Relaxed structures from a DFT study of interstitial Li at the C core of the basal 90° Shockley partial in SiC (P63mc)

They can include metastable forms and reference structures, such as a clean host or a free molecule. Learned potentials proposed many of the starting structures, and made any amorphous part.

The defect in the dipole's cell (C448LiSi448, charge -1), relaxed in r2SCAN:
897
Lattice="19.5304 -20.1947 -1.4829 17.7455 20.1947 1.5496 0 0 12.3107" pbc="T T T"
C 6.978 -2.97 -0.055
Si 5.286 -2.256 -0.058
C 19.087 -17.971 -0.021
Si 20.885 -17.346 -0.015
C 20.973 -15.451 0.002
C 15.683 -15.424 -0.01
Si 17.457 -14.801 -0.002
Si 22.766 -14.826 0.012
C 17.496 -12.909 0.016
C 22.809 -12.92 0.031
Si 15.734 -12.274 0.015
Si 21.038 -12.287 0.026
C 10.428 -10.407 0.021
C 15.736 -10.397 0.031
C 21.052 -10.392 0.041
Si 13.963 -9.775 0.03
Si 19.272 -9.762 0.04
C 8.649 -7.936 0.007
C 13.946 -7.9 0.045
Si 10.42 -7.329 0.027
C 10.409 -5.476 0.043
C 31.809 -5.32 0.029
Si 6.927 -4.835 -0.022
Si 28.181 -4.577 0.036
C 33.728 -2.814 -0.001
C 28.172 -2.603 0.001
Si 31.962 -2.151 -0.019
Si 26.381 -12.314 0.052
C 26.396 -10.396 0.054
Si 24.617 -9.748 0.051
C 19.256 -7.867 0.055
C 24.617 -7.832 0.064
C 29.971 -7.828 0.052
Si 15.703 -7.262 0.054
Si 21.026 -7.233 0.062
Si 26.4 -7.179 0.066
C 15.661 -5.386 0.076
C 20.979 -5.342 0.081
C 26.387 -5.258 0.079
Si 12.14 -4.79 0.059
Si 17.405 -4.732 0.079
Si 22.746 -4.694 0.09
C 12.079 -2.904 0.087
C 17.305 -2.842 0.101
C 22.636 -2.801 0.119
Si 10.303 -2.357 0.127
Si 15.507 -2.223 0.098
Si 20.81 -2.189 0.11
Si 26.232 -2.075 0.129
C 15.32 -0.339 0.147
C 20.601 -0.305 0.129
Si 13.452 0.243 0.106
Si 18.795 0.318 0.116
Si 24.058 0.371 0.189
C 25.85 -0.219 0.297
C 9.701 -0.547 0.465
C 8.184 -0.561 1.185
C 29.617 -0.195 1.303
Si 31.405 0.386 1.428
Si 18.233 -17.333 1.518
C 18.32 -15.441 1.535
Si 14.829 -14.774 1.531
Si 20.102 -14.812 1.543
Si 7.768 -7.336 1.541
C 7.776 -5.482 1.528
C 4.405 -2.882 1.485
C 30.995 -2.761 1.532
Si 7.854 -2.393 1.476
Si 2.683 -2.216 1.481
Si 34.659 -2.188 1.534
Si 29.208 -2.052 1.501
C 2.852 -0.319 1.464
C 34.862 -0.293 1.498
Si 4.649 0.299 1.452
Si 36.663 0.331 1.517
C 4.888 2.192 1.476
C 31.58 2.275 1.501
Si 6.728 2.789 1.491
Si 33.353 2.882 1.517
Si 28.165 3.025 1.525
C 6.795 4.693 1.519
C 28.177 4.873 1.541
Si 29.946 5.456 1.54
C 12.203 9.772 1.549
Si 10.427 10.434 1.544
C 15.796 12.305 1.532
C 21.097 12.286 1.54
Si 17.581 12.929 1.532
Si 22.87 12.896 1.542
Si 12.24 12.97 1.529
C 17.637 14.822 1.514
C 22.9 14.77 1.524
Si 14.094 15.482 1.508
Si 19.428 15.451 1.512
C 19.537 17.348 1.488
Si 17.795 17.993 1.484
C 23.64 -15.464 1.553
C 14.854 -12.892 1.55
C 20.147 -12.913 1.561
C 25.48 -12.938 1.587
Si 13.089 -12.266 1.55
Si 18.38 -12.283 1.559
Si 23.706 -12.293 1.575
C 13.086 -10.401 1.564
C 18.388 -10.396 1.574
C 23.723 -10.388 1.586
Si 11.312 -9.793 1.56
Si 16.614 -9.765 1.573
Si 21.941 -9.755 1.584
Si 27.289 -9.748 1.596
C 11.301 -7.931 1.567
C 16.595 -7.88 1.59
C 21.932 -7.852 1.599
C 27.296 -7.82 1.601
Si 13.055 -7.286 1.58
Si 18.357 -7.245 1.596
Si 23.71 -7.211 1.605
Si 29.079 -7.173 1.59
C 13.021 -5.414 1.598
C 18.308 -5.359 1.615
C 23.673 -5.312 1.623
C 29.093 -5.238 1.577
Si 9.542 -4.894 1.591
Si 14.757 -4.749 1.608
Si 20.064 -4.716 1.623
Si 30.922 -4.662 1.565
Si 25.451 -4.646 1.628
C 9.545 -3.065 1.647
C 14.658 -2.859 1.631
C 19.955 -2.824 1.645
Si 12.864 -2.253 1.637
Si 18.146 -2.203 1.64
C 10.49 2.099 1.631
C 15.948 2.198 1.632
C 21.258 2.231 1.636
C 26.43 2.394 1.636
Si 12.296 2.757 1.627
Si 17.707 2.833 1.626
Si 22.992 2.88 1.639
C 12.229 4.666 1.594
C 17.617 4.724 1.602
C 22.924 4.765 1.607
Si 8.608 5.29 1.569
Si 14.015 5.321 1.594
Si 19.38 5.365 1.601
Si 24.665 5.438 1.594
C 8.627 7.222 1.558
C 13.988 7.233 1.574
C 19.339 7.258 1.581
C 24.644 7.308 1.577
C 29.952 7.324 1.558
Si 12.199 7.856 1.566
Si 17.556 7.876 1.575
Si 22.87 7.901 1.578
Si 28.179 7.931 1.561
C 17.548 9.768 1.557
C 22.857 9.774 1.563
Si 15.773 10.402 1.55
Si 21.088 10.401 1.558
Si 26.398 10.395 1.565
C 25.361 -2.746 1.665
Si 23.5 -2.157 1.662
C 12.559 -0.376 1.689
C 17.959 -0.317 1.659
C 23.236 -0.278 1.714
Si 16.142 0.301 1.659
Si 21.438 0.339 1.671
Si 10.67 0.2 1.818
Si 26.628 0.548 1.878
Si 7.451 0.206 2.801
Si 28.83 0.551 2.806
C 5.574 -0.357 2.926
C 6.991 -2.982 3.026
Si 5.313 -2.253 3.007
C 32.227 -0.264 2.981
Si 2.026 0.323 3.001
Si 34.022 0.348 3.031
C 7.66 2.111 2.998
C 2.212 2.216 3.01
C 29.006 2.398 3.043
Si 4.026 2.834 3.014
Si 30.763 2.946 3.047
Si 16.772 15.462 3.049
C 16.882 17.36 3.028
C 19.084 -17.969 3.058
Si 20.881 -17.342 3.065
C 15.683 -15.424 3.067
C 20.97 -15.448 3.081
Si 17.456 -14.801 3.076
Si 22.763 -14.822 3.091
C 17.495 -12.908 3.094
C 22.807 -12.918 3.109
Si 15.733 -12.274 3.093
Si 21.036 -12.286 3.105
Si 26.384 -12.313 3.129
C 10.429 -10.407 3.098
C 15.735 -10.397 3.108
C 21.051 -10.391 3.119
C 26.397 -10.395 3.132
Si 13.962 -9.773 3.105
Si 19.272 -9.761 3.117
Si 24.618 -9.748 3.129
C 8.648 -7.942 3.085
C 13.943 -7.897 3.117
C 19.256 -7.866 3.132
C 24.618 -7.832 3.141
C 29.971 -7.827 3.13
Si 10.421 -7.344 3.109
Si 15.7 -7.257 3.127
Si 21.027 -7.232 3.139
Si 26.4 -7.179 3.143
C 10.413 -5.498 3.127
C 15.653 -5.376 3.145
C 31.809 -5.32 3.107
Si 6.929 -4.848 3.059
Si 12.142 -4.809 3.143
Si 28.181 -4.577 3.114
C 33.727 -2.814 3.078
C 28.172 -2.603 3.078
Si 31.961 -2.151 3.059
C 34.194 2.239 3.055
Si 9.533 2.688 3.138
C 9.517 4.627 3.117
C 14.935 4.706 3.137
C 20.28 4.74 3.145
C 25.546 4.837 3.134
C 30.808 4.819 3.074
Si 5.914 5.341 3.055
Si 11.314 5.289 3.127
Si 16.709 5.349 3.136
Si 22.033 5.386 3.141
Si 27.3 5.473 3.09
C 11.305 7.216 3.107
C 16.67 7.249 3.117
C 21.997 7.272 3.12
C 27.295 7.333 3.099
Si 9.526 7.863 3.095
Si 14.882 7.866 3.11
Si 20.22 7.885 3.117
Si 25.52 7.922 3.111
C 9.535 9.787 3.084
C 14.88 9.768 3.092
C 20.206 9.769 3.099
C 25.512 9.782 3.105
Si 13.102 10.411 3.086
Si 18.436 10.402 3.093
Si 23.738 10.395 3.1
C 13.123 12.324 3.071
C 18.453 12.297 3.074
C 23.739 12.267 3.085
Si 14.916 12.94 3.068
Si 20.23 12.918 3.075
C 14.97 14.837 3.05
C 20.278 14.805 3.057
Si 22.059 15.421 3.059
C 20.98 -5.342 3.157
C 26.387 -5.258 3.156
Si 17.401 -4.729 3.153
Si 22.747 -4.694 3.167
C 12.085 -2.927 3.178
C 17.292 -2.837 3.172
C 22.637 -2.8 3.196
Si 10.316 -2.395 3.213
Si 15.491 -2.22 3.17
Si 20.812 -2.188 3.185
Si 26.233 -2.075 3.206
C 15.271 -0.336 3.191
C 20.606 -0.303 3.204
Si 13.427 0.271 3.209
Si 18.803 0.322 3.187
C 13.247 2.168 3.171
C 18.619 2.215 3.167
C 23.872 2.263 3.185
Si 15.023 2.81 3.161
Si 20.365 2.853 3.169
Si 25.571 2.976 3.172
Si 24.06 0.372 3.266
C 25.852 -0.219 3.374
C 9.892 -0.562 3.502
C 8.297 -0.551 4.215
C 29.615 -0.195 4.381
Si 7.891 -2.384 4.539
C 2.906 -0.317 4.521
Si 4.739 0.294 4.489
Si 31.403 0.387 4.506
C 4.919 2.188 4.537
Si 6.766 2.768 4.545
C 17.97 19.89 4.547
Si 18.231 -17.332 4.596
C 23.644 -15.468 4.624
C 18.319 -15.44 4.613
Si 14.829 -14.775 4.609
Si 20.101 -14.81 4.621
C 14.854 -12.893 4.628
C 20.146 -12.912 4.639
Si 13.09 -12.267 4.627
Si 18.379 -12.282 4.637
C 13.087 -10.403 4.641
Si 11.313 -9.798 4.64
Si 16.613 -9.765 4.649
C 11.304 -7.939 4.648
Si 7.768 -7.34 4.621
C 7.78 -5.488 4.608
Si 30.922 -4.662 4.643
C 4.423 -2.874 4.556
C 30.995 -2.761 4.61
Si 2.7 -2.213 4.553
Si 34.657 -2.187 4.613
Si 29.207 -2.051 4.579
C 34.859 -0.293 4.578
Si 36.658 0.333 4.597
C 31.579 2.275 4.579
Si 33.352 2.883 4.595
Si 28.165 3.025 4.603
C 6.808 4.68 4.587
C 28.177 4.873 4.618
Si 8.619 5.285 4.641
Si 29.946 5.456 4.617
C 8.63 7.22 4.633
C 29.952 7.324 4.636
Si 12.201 7.858 4.644
Si 28.179 7.93 4.639
C 12.204 9.774 4.627
C 17.549 9.769 4.635
C 22.856 9.772 4.642
Si 10.428 10.435 4.621
Si 15.774 10.403 4.629
Si 21.088 10.399 4.636
Si 26.397 10.391 4.644
C 15.796 12.306 4.611
C 21.097 12.284 4.618
Si 17.58 12.928 4.61
Si 22.87 12.891 4.62
Si 12.24 12.971 4.607
C 17.636 14.821 4.593
C 22.902 14.764 4.603
Si 19.426 15.45 4.593
Si 14.094 15.482 4.586
C 19.533 17.346 4.573
Si 17.792 17.993 4.566
C 25.481 -12.943 4.661
Si 23.707 -12.294 4.652
C 18.388 -10.395 4.651
C 23.724 -10.389 4.664
Si 21.942 -9.756 4.662
Si 27.29 -9.748 4.674
C 16.593 -7.878 4.663
C 21.932 -7.853 4.676
C 27.296 -7.82 4.679
Si 13.058 -7.293 4.659
Si 18.357 -7.245 4.671
Si 23.71 -7.211 4.683
Si 29.079 -7.173 4.668
C 13.027 -5.423 4.677
C 18.307 -5.359 4.688
C 23.673 -5.312 4.7
C 29.092 -5.238 4.655
Si 9.547 -4.909 4.672
Si 14.761 -4.753 4.687
Si 20.064 -4.716 4.698
Si 25.451 -4.646 4.706
C 9.561 -3.083 4.727
C 14.669 -2.862 4.71
C 19.954 -2.824 4.718
C 25.362 -2.746 4.742
Si 12.881 -2.26 4.723
Si 18.146 -2.204 4.709
Si 23.501 -2.157 4.739
C 17.956 -0.318 4.716
Si 16.142 0.304 4.711
Si 21.442 0.339 4.746
C 10.514 2.087 4.711
C 15.952 2.2 4.701
C 21.258 2.231 4.714
C 26.43 2.394 4.714
Si 12.311 2.762 4.704
Si 17.71 2.835 4.7
Si 22.992 2.881 4.717
C 12.237 4.669 4.671
C 17.619 4.726 4.68
C 22.924 4.765 4.685
Si 14.021 5.326 4.671
Si 19.382 5.366 4.679
Si 24.665 5.438 4.672
C 13.99 7.236 4.652
C 19.34 7.259 4.659
C 24.644 7.308 4.654
Si 17.558 7.877 4.653
Si 22.87 7.9 4.656
C 12.607 -0.376 4.783
C 23.239 -0.278 4.79
Si 10.725 0.184 4.931
Si 26.627 0.548 4.957
Si 7.505 0.208 5.877
Si 28.83 0.552 5.884
C 5.613 -0.354 5.994
C 19.088 -17.97 6.132
Si 20.886 -17.345 6.136
C 15.683 -15.424 6.146
Si 6.94 -4.836 6.136
C 7.017 -2.963 6.098
Si 5.334 -2.247 6.08
Si 31.96 -2.151 6.137
C 32.225 -0.264 6.06
Si 2.051 0.322 6.061
Si 34.02 0.349 6.109
C 7.682 2.109 6.069
C 2.222 2.215 6.079
C 34.193 2.239 6.134
C 29.005 2.398 6.121
Si 4.039 2.828 6.078
Si 30.763 2.946 6.125
Si 5.92 5.333 6.124
C 13.123 12.324 6.149
Si 14.916 12.94 6.147
C 14.969 14.837 6.129
C 20.283 14.807 6.135
Si 22.066 15.426 6.135
Si 16.771 15.462 6.128
C 16.88 17.359 6.107
C 20.973 -15.45 6.157
Si 17.456 -14.801 6.154
Si 22.767 -14.827 6.165
C 17.496 -12.908 6.172
C 22.809 -12.921 6.186
Si 15.734 -12.275 6.17
Si 21.038 -12.287 6.182
Si 26.383 -12.314 6.204
C 10.429 -10.408 6.177
C 15.736 -10.398 6.185
C 21.052 -10.392 6.196
C 26.397 -10.396 6.209
Si 13.963 -9.776 6.183
Si 19.272 -9.762 6.194
Si 24.618 -9.748 6.207
C 8.649 -7.941 6.166
C 13.946 -7.902 6.195
C 19.256 -7.867 6.208
C 24.617 -7.832 6.219
C 29.971 -7.828 6.208
Si 10.424 -7.347 6.189
Si 15.702 -7.261 6.204
Si 21.027 -7.233 6.216
Si 26.4 -7.179 6.221
C 10.419 -5.504 6.207
C 15.66 -5.381 6.22
C 20.98 -5.342 6.233
C 26.387 -5.258 6.234
C 31.809 -5.32 6.185
Si 12.15 -4.818 6.222
Si 17.406 -4.732 6.229
Si 22.747 -4.694 6.244
Si 28.181 -4.577 6.191
C 17.307 -2.842 6.246
C 33.726 -2.814 6.156
C 28.171 -2.603 6.156
Si 15.514 -2.225 6.246
C 15.328 -0.339 6.249
C 13.267 2.167 6.245
C 18.615 2.214 6.245
Si 9.555 2.687 6.213
Si 15.033 2.813 6.238
Si 20.363 2.852 6.247
C 9.524 4.627 6.191
C 14.941 4.708 6.215
C 20.279 4.739 6.223
C 25.546 4.837 6.212
C 30.808 4.819 6.152
Si 11.319 5.29 6.203
Si 16.712 5.35 6.214
Si 22.032 5.386 6.22
Si 27.3 5.473 6.168
C 11.308 7.217 6.184
C 16.672 7.25 6.195
C 21.997 7.272 6.199
C 27.295 7.333 6.176
Si 9.527 7.863 6.171
Si 14.883 7.867 6.189
Si 20.22 7.885 6.196
Si 25.52 7.921 6.19
C 9.535 9.788 6.161
C 14.88 9.768 6.171
C 20.207 9.769 6.178
C 25.512 9.781 6.185
Si 13.102 10.411 6.164
Si 18.436 10.402 6.172
Si 23.738 10.393 6.179
C 18.454 12.298 6.153
C 23.739 12.265 6.163
Si 20.232 12.919 6.153
C 12.104 -2.939 6.253
C 22.638 -2.801 6.271
Si 10.337 -2.405 6.29
Si 20.813 -2.189 6.26
Si 26.232 -2.075 6.285
C 20.607 -0.305 6.275
Si 13.511 0.269 6.273
Si 18.805 0.32 6.254
Si 24.058 0.371 6.345
C 23.871 2.262 6.263
Si 25.571 2.976 6.25
C 25.85 -0.219 6.453
C 9.948 -0.57 6.555
C 8.32 -0.541 7.32
C 29.615 -0.195 7.459
C 4.429 -2.87 7.625
Si 7.92 -2.367 7.624
Si 2.704 -2.212 7.624
C 2.908 -0.316 7.588
Si 4.742 0.294 7.553
Si 31.403 0.387 7.584
C 4.919 2.187 7.606
Si 6.763 2.763 7.611
C 19.54 17.348 7.644
Si 17.798 17.994 7.64
C 17.985 19.891 7.614
Si 18.234 -17.333 7.672
C 23.646 -15.471 7.7
C 18.32 -15.441 7.69
Si 14.829 -14.774 7.687
Si 20.103 -14.813 7.698
C 14.854 -12.893 7.706
C 20.147 -12.914 7.717
C 25.482 -12.945 7.737
Si 13.09 -12.266 7.706
Si 18.38 -12.283 7.714
Si 23.708 -12.296 7.729
C 13.088 -10.402 7.72
C 18.389 -10.396 7.729
C 23.724 -10.39 7.741
Si 11.313 -9.796 7.72
Si 16.614 -9.766 7.727
Si 21.942 -9.756 7.739
C 11.304 -7.937 7.73
C 16.595 -7.881 7.741
Si 7.77 -7.33 7.7
Si 13.061 -7.297 7.737
Si 18.358 -7.247 7.749
Si 29.079 -7.174 7.745
C 7.784 -5.474 7.689
C 29.092 -5.239 7.733
Si 30.922 -4.663 7.721
C 30.994 -2.761 7.688
Si 34.659 -2.187 7.688
Si 29.207 -2.051 7.657
C 34.863 -0.293 7.651
Si 36.665 0.333 7.668
C 31.579 2.276 7.657
Si 33.352 2.883 7.673
Si 28.165 3.025 7.681
C 6.809 4.678 7.658
C 12.242 4.668 7.749
C 28.177 4.873 7.696
Si 8.617 5.29 7.709
Si 14.021 5.323 7.749
Si 24.664 5.437 7.75
Si 29.946 5.456 7.695
C 8.629 7.222 7.707
C 13.991 7.234 7.729
C 19.339 7.258 7.738
C 24.644 7.307 7.733
C 29.953 7.324 7.714
Si 12.202 7.857 7.721
Si 17.557 7.875 7.733
Si 22.87 7.9 7.735
Si 28.179 7.93 7.717
C 12.204 9.773 7.706
C 17.549 9.768 7.714
C 22.857 9.772 7.721
Si 10.428 10.434 7.699
Si 15.774 10.402 7.707
Si 21.089 10.401 7.714
Si 26.398 10.391 7.723
C 15.797 12.305 7.689
C 21.1 12.287 7.696
Si 17.581 12.929 7.688
Si 22.873 12.896 7.698
Si 12.239 12.97 7.685
C 17.638 14.822 7.67
C 22.91 14.772 7.68
Si 14.094 15.482 7.664
Si 19.429 15.452 7.669
Si 27.289 -9.75 7.751
C 21.932 -7.853 7.753
C 27.296 -7.821 7.757
Si 23.709 -7.211 7.76
C 13.036 -5.433 7.753
C 18.311 -5.363 7.765
C 23.672 -5.312 7.778
Si 9.556 -4.899 7.751
Si 14.771 -4.761 7.764
Si 20.067 -4.718 7.775
Si 25.45 -4.647 7.783
C 9.582 -3.08 7.803
C 14.698 -2.875 7.783
C 19.961 -2.826 7.795
C 25.36 -2.747 7.82
Si 12.916 -2.274 7.795
Si 18.157 -2.208 7.787
Si 23.498 -2.157 7.817
C 12.738 -0.388 7.805
C 17.983 -0.322 7.788
Si 16.184 0.297 7.778
Si 21.434 0.338 7.824
C 10.535 2.088 7.78
C 15.947 2.192 7.785
C 21.255 2.23 7.792
C 26.43 2.393 7.791
Si 12.317 2.759 7.778
Si 17.707 2.833 7.782
Si 22.99 2.879 7.795
C 17.617 4.723 7.759
C 22.923 4.764 7.763
Si 19.38 5.364 7.758
C 23.233 -0.278 7.868
Si 10.874 0.164 7.93
Si 26.627 0.548 8.035
Si 7.49 0.212 9.003
Si 28.829 0.552 8.963
C 5.577 -0.35 9.069
C 32.227 -0.264 9.136
Si 2.046 0.321 9.13
C 7.658 2.119 9.142
C 19.089 -17.971 9.209
Si 20.887 -17.347 9.214
C 20.974 -15.452 9.234
C 15.683 -15.424 9.223
Si 17.457 -14.801 9.231
Si 22.768 -14.828 9.242
C 17.496 -12.909 9.25
Si 15.734 -12.275 9.248
C 8.65 -7.937 9.243
Si 6.945 -4.812 9.215
C 7.019 -2.928 9.178
C 33.727 -2.814 9.232
C 28.171 -2.603 9.234
Si 5.324 -2.236 9.153
Si 31.961 -2.151 9.214
Si 34.024 0.348 9.184
C 2.222 2.213 9.153
C 34.195 2.239 9.21
C 29.006 2.398 9.199
Si 4.039 2.824 9.152
Si 30.763 2.946 9.203
C 30.808 4.819 9.23
Si 5.921 5.33 9.199
Si 27.3 5.473 9.246
Si 9.525 7.86 9.248
C 9.535 9.785 9.238
C 14.879 9.765 9.249
Si 13.102 10.41 9.242
Si 18.437 10.402 9.249
C 13.124 12.323 9.227
C 18.456 12.298 9.23
C 23.742 12.27 9.241
Si 14.917 12.94 9.224
Si 20.234 12.922 9.23
C 14.97 14.837 9.206
C 20.286 14.809 9.211
Si 22.07 15.431 9.21
Si 16.772 15.463 9.204
C 16.882 17.36 9.181
C 22.81 -12.922 9.263
Si 21.038 -12.288 9.259
Si 26.383 -12.316 9.282
C 10.428 -10.407 9.256
C 15.736 -10.397 9.263
C 21.052 -10.393 9.274
C 26.397 -10.397 9.287
Si 13.963 -9.775 9.263
Si 19.273 -9.762 9.272
Si 24.618 -9.749 9.284
C 13.947 -7.901 9.277
C 19.256 -7.867 9.287
C 24.617 -7.832 9.296
C 29.971 -7.829 9.285
Si 10.424 -7.335 9.27
Si 15.704 -7.264 9.283
Si 21.026 -7.233 9.295
Si 26.4 -7.18 9.299
C 10.422 -5.489 9.291
C 15.665 -5.39 9.299
C 20.979 -5.343 9.313
C 26.387 -5.258 9.312
C 31.809 -5.32 9.263
Si 12.164 -4.816 9.297
Si 17.412 -4.738 9.309
Si 22.746 -4.695 9.323
Si 28.18 -4.578 9.269
C 12.138 -2.965 9.323
C 17.323 -2.851 9.325
Si 10.396 -2.342 9.341
Si 15.534 -2.249 9.33
Si 20.811 -2.19 9.341
C 15.409 -0.362 9.316
Si 18.796 0.316 9.343
C 13.23 2.123 9.345
C 18.613 2.21 9.325
C 23.87 2.262 9.341
Si 9.508 2.7 9.258
Si 15.012 2.792 9.328
Si 20.362 2.85 9.326
Si 25.571 2.975 9.328
C 9.512 4.635 9.257
C 14.929 4.692 9.295
C 20.278 4.737 9.301
C 25.546 4.837 9.29
Si 11.307 5.285 9.272
Si 16.705 5.342 9.294
Si 22.032 5.385 9.298
C 11.305 7.213 9.261
C 16.668 7.244 9.273
C 21.997 7.271 9.277
C 27.295 7.333 9.255
Si 14.88 7.863 9.267
Si 20.219 7.885 9.274
Si 25.52 7.922 9.268
C 20.207 9.77 9.256
C 25.512 9.782 9.263
Si 23.739 10.397 9.257
C 22.636 -2.801 9.351
Si 26.231 -2.075 9.362
C 20.601 -0.306 9.359
Si 13.626 0.185 9.352
Si 24.056 0.371 9.422
C 10.322 -0.553 9.453
C 25.849 -0.22 9.53
Li 11.614 0.712 10.108
C 29.617 -0.195 10.536
Si 4.7 0.289 10.634
Si 18.235 -17.334 10.75
C 4.419 -2.869 10.702
Si 7.856 -2.312 10.733
Si 2.694 -2.213 10.701
Si 29.208 -2.051 10.734
C 7.919 -0.424 10.66
C 2.881 -0.318 10.665
C 34.864 -0.293 10.729
Si 36.665 0.332 10.745
Si 31.404 0.387 10.661
C 4.908 2.182 10.69
C 31.58 2.276 10.734
Si 6.748 2.765 10.7
C 6.804 4.678 10.739
C 17.638 14.822 10.746
Si 14.094 15.482 10.741
Si 19.429 15.452 10.744
C 19.54 17.348 10.717
Si 17.798 17.994 10.714
C 17.982 19.89 10.687
C 23.643 -15.47 10.78
C 18.321 -15.442 10.768
Si 14.829 -14.774 10.764
Si 20.103 -14.813 10.775
C 14.854 -12.893 10.784
C 20.147 -12.914 10.794
C 25.481 -12.943 10.816
Si 13.089 -12.266 10.784
Si 18.38 -12.284 10.792
Si 23.707 -12.295 10.807
C 13.087 -10.402 10.798
C 18.389 -10.396 10.807
C 23.724 -10.39 10.819
Si 11.313 -9.794 10.797
Si 16.614 -9.766 10.806
Si 21.942 -9.756 10.817
Si 27.289 -9.749 10.829
C 11.305 -7.935 10.806
C 16.595 -7.88 10.822
C 21.931 -7.853 10.832
C 27.296 -7.821 10.834
Si 7.772 -7.323 10.774
Si 13.06 -7.29 10.819
Si 18.358 -7.247 10.829
Si 23.709 -7.211 10.838
Si 29.079 -7.174 10.823
C 7.785 -5.464 10.762
C 13.035 -5.425 10.841
C 18.31 -5.363 10.848
C 29.092 -5.238 10.81
Si 9.544 -4.853 10.816
Si 14.778 -4.766 10.845
Si 30.922 -4.663 10.798
C 30.995 -2.761 10.766
Si 34.66 -2.187 10.765
Si 33.353 2.883 10.75
Si 28.165 3.025 10.758
C 12.207 4.65 10.829
C 17.615 4.719 10.837
C 22.923 4.764 10.84
C 28.177 4.873 10.774
Si 8.612 5.284 10.789
Si 14.01 5.31 10.829
Si 19.379 5.363 10.835
Si 24.664 5.438 10.828
Si 29.946 5.456 10.773
C 8.628 7.218 10.786
C 13.983 7.224 10.807
C 19.338 7.257 10.814
C 24.644 7.308 10.81
C 29.952 7.324 10.792
Si 12.197 7.854 10.799
Si 17.556 7.874 10.809
Si 22.87 7.902 10.812
Si 28.179 7.931 10.795
C 12.203 9.771 10.783
C 17.548 9.767 10.79
C 22.858 9.774 10.798
Si 10.427 10.433 10.777
Si 15.774 10.402 10.784
Si 21.09 10.403 10.791
Si 26.398 10.395 10.8
C 15.797 12.305 10.766
C 21.102 12.291 10.773
Si 17.581 12.929 10.765
Si 22.876 12.904 10.775
Si 12.239 12.97 10.763
C 22.914 14.783 10.756
C 23.672 -5.312 10.856
Si 20.066 -4.718 10.856
Si 25.45 -4.647 10.861
C 9.55 -3 10.856
C 14.711 -2.901 10.867
C 19.958 -2.826 10.878
C 25.36 -2.746 10.898
Si 12.935 -2.256 10.862
Si 18.151 -2.209 10.874
Si 23.498 -2.157 10.896
C 12.905 -0.459 10.883
C 17.964 -0.324 10.887
C 23.233 -0.279 10.947
Si 16.15 0.288 10.898
Si 21.434 0.337 10.905
C 10.332 2.056 10.864
C 15.944 2.186 10.865
C 21.256 2.229 10.87
C 26.43 2.393 10.869
Si 12.281 2.755 10.898
Si 17.704 2.828 10.859
Si 22.991 2.879 10.873
Si 9.661 0.126 10.968
Si 26.627 0.548 11.111
Si 28.83 0.551 12.039
C 5.418 -0.357 12.222
C 32.228 -0.264 12.214
Si 7.185 0.233 12.175
Si 2.038 0.319 12.219
C 2.218 2.211 12.236
Si 4.032 2.825 12.238
Si 34.024 0.348 12.262
C 7.589 2.121 12.272
C 34.196 2.238 12.288
C 29.006 2.398 12.276
Si 30.763 2.946 12.28
C 30.809 4.819 12.307
Si 5.917 5.334 12.281
Si 27.3 5.473 12.323
C 11.302 7.212 12.34
C 16.668 7.246 12.35
C 27.294 7.333 12.332
Si 9.523 7.861 12.327
Si 14.879 7.862 12.343
Si 20.219 7.885 12.35
Si 25.52 7.923 12.345
C 9.534 9.785 12.316
C 14.879 9.765 12.325
C 20.207 9.77 12.332
C 25.512 9.783 12.339
Si 13.102 10.41 12.319
Si 18.437 10.402 12.326
Si 23.74 10.399 12.334
C 13.123 12.323 12.304
C 18.455 12.298 12.307
C 23.743 12.274 12.318
Si 14.916 12.94 12.301
Si 20.233 12.922 12.308
C 14.97 14.837 12.283
C 20.283 14.809 12.288
Si 22.065 15.431 12.287
Si 16.772 15.463 12.281
C 16.883 17.36 12.258
C 13.239 2.156 12.415
C 18.614 2.212 12.402
C 23.871 2.262 12.418
Si 9.474 2.695 12.387
Si 15.017 2.799 12.399
Si 20.362 2.851 12.403
Si 25.571 2.976 12.405
C 9.498 4.63 12.355
C 14.931 4.698 12.371
C 20.279 4.738 12.378
C 25.546 4.837 12.367
Si 11.298 5.286 12.366
Si 16.706 5.345 12.37
Si 22.032 5.385 12.375
C 21.996 7.272 12.354
C 17.977 19.889 13.77
